Formula	Symmetry	System	Functional	Remark	Density of states within about 0.4 eV of the Fermi level [states/eV per atom]
GaNb$_{4}$Te$_{6}$Se$_{2}$	No. 44	neutral tellurium on the selenium site, calculated in a cell of 26 atoms	r2SCAN+SOC	doubtful: the average over energy may be far from the value at the Fermi level itself, and can even change the other way	0.446